Computed values

## NaInSi2O6 in C2/c, face: (1 1 -1)
r2SCAN, with faces that a learned potential relaxed and DFT didn't results
formation energy of a 5 nm particle, from slabs that a learned potential relaxed and DFT didn't: -2.528 eV per atom

## trigonal calcium iron oxide CaFe₂O₆ in #162
r2SCAN, with faces that a learned potential relaxed and DFT didn't results
formation energy of a 5 nm particle, from slabs that a learned potential relaxed and DFT didn't: -1.696 eV per atom

## orthorhombic intermetallic La₂Co₂Ag in #65
r2SCAN, with faces that a learned potential relaxed and DFT didn't results
formation energy of a 5 nm particle, from slabs that a learned potential relaxed and DFT didn't: 0.123 eV per atom

## Cs3CoBr5 in I4/mcm
r2SCAN+rVV10, with faces that a learned potential relaxed and DFT didn't results
formation energy of a 5 nm particle, from slabs that a learned potential relaxed and DFT didn't: -1.561 eV per atom

## hexagonal thallium manganese oxide Tl₃MnO₄ in #173
r2SCAN+U, with faces that a learned potential relaxed and DFT didn't results
formation energy of a 5 nm particle, from slabs that a learned potential relaxed and DFT didn't: -1.092 eV per atom

## tetragonal Ti₂Na₂Sb₂O in #139
r2SCAN, with faces that a learned potential relaxed and DFT didn't results
formation energy of a 5 nm particle, from slabs that a learned potential relaxed and DFT didn't: -1.147 eV per atom

## BiGe2Te4 in C2/m
r2SCAN+rVV10, with faces that a learned potential relaxed and DFT didn't results
formation energy of a 5 nm particle, from slabs that a learned potential relaxed and DFT didn't: 0.039 eV per atom

## orthorhombic lanthanum nickel oxide La₃Ni₂O₇ in #63
r2SCAN, with faces that a learned potential relaxed and DFT didn't results
formation energy of a 5 nm particle, from slabs that a learned potential relaxed and DFT didn't: -2.636 eV per atom